Formula	System	Method	Remark	Quadrupole coupling C_Q of ¹⁷O [MHz]
InGaZnO$_4$ (amorphous, low density, 4.75 g/cm³)	O atom (bonded to 3 Ga; 3.35 Å from the defect) at an O vacancy (charge +2; the missing O was bonded to 1 In, 1 Ga and 1 Zn; nearest metals In at 2.3 Å, Zn at 2.4 Å, Ga at 2.7 Å, Zn at 2.9 Å and Zn at 3.5 Å)	HSE06 on r²SCAN geometries	such values missed their lab check; a learned potential made the glass; includes a lasting rearrangement of the glass	2.86